Q: What does r²SCAN give for YYb₃S₆ (P2₁/m)?
A: The N(EF) including spin-orbit coupling is 0.61 per eV per atom.

Q: What does r2SCAN+rVV10 give for SnY₄Te₃ (I4/mmm)?
A: The N(EF) including spin-orbit coupling is 0.39 per eV per atom.

Task: estimate the r²SCAN result for SnNi₂Dy₂ (P4/mbm).
Answer: N(EF) including spin-orbit coupling 0.55 per eV per atom

Task: estimate the r²SCAN result for Ni₃MnLa₂Sb₄ (P4̄m2).
Answer: N(EF) including spin-orbit coupling 0.35 per eV per atom

Task: estimate the r²SCAN result for AgHfMgSc (P4mm).
Answer: N(EF) including spin-orbit coupling 0.75 per eV per atom

Q: What does r²SCAN give for Sn₇Cr₈La₂₁C₁₂ (R3m)?
A: The N(EF) including spin-orbit coupling is 0.19 per eV per atom.

Q: What does r²SCAN give for MnWV₄ (P2/m)?
A: The N(EF) including spin-orbit coupling is 0.84 per eV per atom and the binding energy per atom relative to free atoms (SOC included) is 4.95 eV atom⁻¹.

Task: estimate the r²SCAN result for La2CoSn4 (Amm2).
Answer: N(EF) including spin-orbit coupling 0.41 per eV per atom

Q: What does r²SCAN give for Sc2HfZn8 (C2/m)?
A: The N(EF) including spin-orbit coupling is 0.43 per eV per atom and the binding energy per atom relative to free atoms (SOC included) is 2.61 eV atom⁻¹.

Task: estimate the r²SCAN result for Pd₂ScSb (Fm3̄m).
Answer: N(EF) including spin-orbit coupling 0.33 per eV per atom

Q: What does r²SCAN give for MgPtSi (Pnma)?
A: The N(EF) including spin-orbit coupling is 0.28 per eV per atom and the binding energy per atom relative to free atoms (SOC included) is 4.59 eV atom⁻¹.

Q: What does r²SCAN give for ZrPa₃Li₄Se₈ (R3̄m)?
A: The N(EF) including spin-orbit coupling is 0.50 per eV per atom.

Task: estimate the r2SCAN+rVV10 result for TaTe3 (Cmcm).
Answer: N(EF) including spin-orbit coupling 0.43 per eV per atom

Task: estimate the r²SCAN result for GaIr₅W₄ (P4/mmm).
Answer: N(EF) including spin-orbit coupling 0.36 per eV per atom

Q: What does r²SCAN give for Pt₁₂Pd₃Mn (P4/mmm)?
A: The N(EF) including spin-orbit coupling is 1.40 per eV per atom.

Task: estimate the r²SCAN result for Pt5InGa (P4/mmm).
Answer: N(EF) including spin-orbit coupling 0.64 per eV per atom

Q: What does r2SCAN+rVV10 give for AmTl₅S₄ (C2/m)?
A: The N(EF) including spin-orbit coupling is 0.45 per eV per atom.

Task: estimate the r²SCAN result for ZnAu₂MgBa (I4̄m2).
Answer: N(EF) including spin-orbit coupling 0.40 per eV per atom

Q: What does r²SCAN give for SnZrCuS₄ (Imma)?
A: The N(EF) including spin-orbit coupling is 0.30 per eV per atom.

Task: estimate the r²SCAN result for Bi₂CoSc₆ (P6̄2m).
Answer: N(EF) including spin-orbit coupling 0.61 per eV per atom

Task: estimate the r²SCAN result for Zn₄TaTi₅ (P4/mmm).
Answer: N(EF) including spin-orbit coupling 0.55 per eV per atom and binding energy per atom relative to free atoms (SOC included) 3.84 eV atom⁻¹

Task: estimate the r²SCAN result for Zn₆Au₂Pd (C2/m).
Answer: N(EF) including spin-orbit coupling 0.19 per eV per atom

Q: What does r²SCAN give for Hf₂GeP (P6₃/mmc)?
A: The N(EF) including spin-orbit coupling is 0.55 per eV per atom.

Q: What does r²SCAN give for NbTi₄SiSb₂ (I4/mcm)?
A: The N(EF) including spin-orbit coupling is 0.76 per eV per atom.

Task: estimate the r²SCAN result for Ga₆Pt₃Y (P2₁/m).
Answer: N(EF) including spin-orbit coupling 0.33 per eV per atom

Task: estimate the r2SCAN+rVV10 result for Pt₃Y₈Te₄S (R3̄m).
Answer: N(EF) including spin-orbit coupling 0.59 per eV per atom

Q: What does r²SCAN give for Pt₉RhTi₂ (P4/mmm)?
A: The N(EF) including spin-orbit coupling is 0.90 per eV per atom and the binding energy per atom relative to free atoms (SOC included) is 5.68 eV atom⁻¹.

Task: estimate the r²SCAN result for PtSr₂P₂ (C2/m).
Answer: N(EF) including spin-orbit coupling 0.29 per eV per atom

Task: estimate the r2SCAN+rVV10 result for VNb₂TaTe₈ (R3m).
Answer: N(EF) including spin-orbit coupling 0.45 per eV per atom

Q: What does r²SCAN give for PtAsS (P2₁3)?
A: The N(EF) including spin-orbit coupling is 0.54 per eV per atom.

Q: What does r²SCAN give for AuPd (P2/m)?
A: The N(EF) including spin-orbit coupling is 0.64 per eV per atom.

Task: estimate the r²SCAN result for Sc4HfZr3N8 (R-3m).
Answer: N(EF) including spin-orbit coupling 0.24 per eV per atom and binding energy per atom relative to free atoms (SOC included) 6.92 eV atom⁻¹